magnesium palladium silicide Mg3Pd4Si (space group #139) by r²SCAN => interband imaginary permittivity ε″ at 0.5 eV 67, interband imaginary permittivity ε″ at 0.75 eV 23, interband imaginary permittivity ε″ at 1 eV 17, interband imaginary permittivity ε″ at 1.25 eV 9.9, interband imaginary permittivity ε″ at 1.5 eV 6.4, interband imaginary permittivity ε″ at 2 eV 5.0
iridium platinum germanide Ir2PtGe4 (space group #12) by r²SCAN => germanium 4p occupation number per atom 2.6, DOS-weighted average of E − EF over occupied Ge 4p states -3.82 eV
scandium copper silicide Sc2CuSi3 (space group #69) by r²SCAN => interband imaginary permittivity ε″ at 0.5 eV 43, interband imaginary permittivity ε″ at 0.75 eV 19, interband imaginary permittivity ε″ at 1 eV 20, interband imaginary permittivity ε″ at 1.25 eV 23, interband imaginary permittivity ε″ at 1.5 eV 22, interband imaginary permittivity ε″ at 2 eV 27
La-Zn-Al compound La6ZnAl3 (space group #11) by r²SCAN => principal component of the electric field gradient at the zinc site 0.70 ×10²¹ V/m², asymmetry parameter of the electric field gradient at Zn 0.79, magnitude of the Zn quadrupole coupling constant 2.06 MHz, maximum zinc nuclear quadrupole resonance (NQR) frequency 0.563 MHz